Calculated properties

Pd3PtNi4Ge2Ti2 (I4mm) by LDA (remark: doubtful: it includes the strain energy of another functional's geometry) -> mixing energy relative to Pd2Ni2GeTi and Pt2Ni2GeTi in the P4mm structure -20.86 meV/atom
PdPtNi2GeTi (P4mm) by MACE-MPA-0 (machine-learned potential) -> mixing energy relative to Pd2Ni2GeTi and Pt2Ni2GeTi in the P4mm structure 34.01 meV/atom